Simulation summary

## Cu₂PdGe (I4̄m2, No. 119)
DFT-r2SCAN results
closest Cu–Ge contact distance: 2.65 Å
closest Cu–Pd contact distance: 2.65 Å

## C₈H₁₁N₃O₆S (P1̄, No. 2)
r2SCAN+rVV10 results
⟨q_Bader⟩(C): 0.48 e
⟨q_Bader⟩(H): 0.42 e
⟨q_Bader⟩(O): -1.32 e
⟨q_Bader⟩(N): -1.33 e
⟨q_Bader⟩(S): 3.39 e

## V₇W₂Mo₂ (C2/m, No. 12)
DFT-r2SCAN results
per-atom electron population of the occupied V(3d) states: 3.9
V 3d-band center vs. EF (occupied states): -1.52 eV
per-atom electron population of the occupied W(5d) states: 5.1
W 5d-band center vs. EF (occupied states): -2.29 eV
per-atom electron population of the occupied Mo(4d) states: 5.4
Mo 4d-band center vs. EF (occupied states): -2.21 eV

## ScAgIn (P-62m)
DFT-r2SCAN results
real part of the dielectric constant at a wavelength of 633 nm: -3.6
imaginary part of the dielectric function at 633 nm: 20